monoclinic NaYP2O7 (P2_1), lithium on the sodium site, site fraction 1/4 by DFT-r2SCAN (remark: doubtful: it includes the strain energy of another functional's geometry) -> energy of substitution 0.07 eV
rhombohedral ordered Ga0.125Al0.875As0.5Sb0.5 (R3m), sulfur on the antimony site (site 2 of 4), site fraction 1/12 by r²SCAN+SOC (remark: doubtful: it includes the strain energy of another functional's geometry) -> energy of substitution 0.06 eV
trigonal NbSnS3Se (P3m1), bismuth on the tin site (next to 6 S), site fraction 1/6 by optB88-vdW (remark: doubtful: it includes the strain energy of another functional's geometry) -> energy of substitution 1.37 eV
tetragonal Mn2Fe9Co5 (P4/mmm), gold on the cobalt site (site 3 of 3), site fraction 1/10 by MACE-MPA-0 (machine-learned potential) -> energy of substitution 1.26 eV
cubic MnNi3S4 (P-43m), nitrogen on the sulfur site, site fraction 1/16 by DFT-PBEsol -> energy of substitution 1.61 eV
triclinic ordered Hf0.5Zr0.25Ti0.25Se2 (P1), chlorine on the selenium site (site 4 of 8), site fraction 1/16 by HSE06+D3(BJ) -> energy of substitution -0.41 eV
rhombohedral Cs5AuAs2 (R-3m), zinc on the gold site, site fraction 1/4 by PET-OMat-S (machine-learned potential) -> energy of substitution 0.77 eV
tetragonal Ca2Au3InAl4 (P-4m2), cadmium on the indium site, site fraction 1/4 by DFT-r2SCAN -> energy of substitution 0.22 eV
monoclinic ordered In1.5Ga1.5BAs4 (Pm), zinc on the indium site (site 1 of 3), site fraction 1/6 by AM05 (remark: doubtful: it includes the strain energy of another functional's geometry) -> energy of substitution -0.02 eV
MgAl2GeN4 (Pm), O substituting for N (next to 1 Al, 1 Ge and 2 Mg), 1 in 16 by DFT-r2SCAN -> energy of substitution -1.18 eV
chalcopyrite CdGeAs2 (I-42d), N substituting for As, 1 in 16 by optPBE-vdW (remark: doubtful: it includes the strain energy of another functional's geometry) -> energy of substitution 1.06 eV
trigonal Al2BP2As (P3m1), lead on the aluminum site (site 4 of 4), site fraction 1/16 by DFT-HSE06 -> energy of substitution 3.34 eV
ε-Fe5Al8, ruthenium on the iron site (13-fold site), site fraction 1/10 by DFT-r2SCAN -> energy of substitution -1.18 eV
H2VSeO5 (P-1), S substituting for O (next to 1 Se and 2 V), 1 in 20 by rVV10 -> energy of substitution 2.80 eV
cubic Cs2CaMnF6 (Fm-3m), chlorine on the fluorine site, site fraction 1/18 by DFT (LDA) (remark: doubtful: it includes the strain energy of another functional's geometry) -> energy of substitution 2.57 eV
NbAu2 (Cmcm), Cu substituting for Au, 1 in 24 by DFT-HSE06 -> energy of substitution 0.40 eV